| Crystal | Space group | Case | Method | Remark | Result |
|---|---|---|---|---|---|
| Fe2ErSi2 | I4/mmm | -1% biaxial strain in the (001) plane | DFT-PBEsol | - | spin polarization ratio near the Fermi energy -77.08 %; maximum atom-resolved spin moment 2.633 Bohr magnetons; average in-plane stress (tensile positive) -1.740 GPa |
| MgTi2LaC | P4/mmm | - | DFT-r2SCAN | doubtful: the cells may be in different spin or electronic states, so their differences needn't come from the stated change | D(E) averaged from about 0.2 eV below to about 0.2 eV above EF 1.090 states/eV per atom |
| InGaAl2Sb2As2 | Cm | - | PET-OMAD-S (machine-learned potential) | - | E_f -0.2 eV per atom |
| Au2Ta | I4/mmm | - | HISS | - | V/N 17 Å^3/atom |
| PbRb4P2 | R-3m | - | DFT-r2SCAN | without LO-TO splitting | top zone-centre optical mode 215 cm^-1 |
| Ge3Ga3Sb3SeS2 | P31m | +1% uniaxial strain along [11-20] | HISS | - | theoretical Eg 1.0 eV |
| GaTlF6 | R-3 | - | PET-MAD-S 1.6 (machine-learned potential) | - | V/N 13 Å^3/atom |
| Al2GaN3 | P6_3mc | +1% biaxial strain in the (0001) plane | DFT-PBEsol | - | wavenumber of the lowest-lying optical phonon at the Brillouin zone centre (negative if imaginary) 89.82 cm^-1; average lattice thermal conductivity at 300 K 137.1 W/(m K); phonon thermal conductivity κph in the plane normal to c at 300 K 165.2 W/(m K); c-axis phonon thermal conductivity κph at T = 300 K 81.06 W/(m K); mean κ_lat of the monoisotopic crystal at T = 300 K 143.1 W/(m K) |
| CuRh2Mg3 | P4/mmm | - | DFT-PBEsol | - | D(E) averaged from about 0.2 eV below to about 0.2 eV above EF 0.341 states/eV per atom; shear modulus (VRH average) 53.27 GPa; aggregate Young's modulus Y (VRH) 137.1 GPa; elastic stiffness constant C11 147.9 GPa; elastic stiffness constant C12 95.71 GPa; elastic stiffness constant C13 77.52 GPa |
| Al3GaIn4P8 | P-4m2 | - | PET-OMat-S (machine-learned potential) | - | E_f -0.4 eV per atom |
| SiN2 | Pa-3 | -2.4% biaxial strain in the (001) plane | DFT-r2SCAN | without LO-TO splitting | top zone-centre optical mode 1070 cm^-1 |
| Nb | Im-3m | +1.5% uniaxial strain along [001] | HSE03+SOC | - | D(E) averaged from about 0.2 eV below to about 0.2 eV above EF 1.352 states/eV per atom; mean Fermi speed 6.227 10⁵ m/s |
| Bi2Mg2Ca | P-3m1 | at 2 GPa | DFT-r2SCAN | - | volume change -4.568 % |
| Nb3AsP2 | Fdd2 | - | DFT-r2SCAN | - | length of lattice vector a 4.780 Å; unit-cell parameter b 14.34 Å; lattice parameter c 11.56 Å; theoretical density 6.969 g/cc; average nearest-neighbor distance ⟨dNN⟩ 2.554 Å; avg. distance from Nb to its 6 NNs 2.572 Å |
| Zn3CdO8 | R-3 | - | DFT-PBEsol | - | direction-averaged optical dielectric constant 4.344; static refractive index n(0) averaged over directions 2.084; linear birefringence (e-ray index minus o-ray index) -0.045 |
| CuTiB | Cmcm | -2.25% biaxial strain in the (001) plane, other dimensions held | DFT-PBEsol | - | wavenumber of the lowest-lying optical phonon at the Brillouin zone centre (negative if imaginary) 199.2 cm^-1 |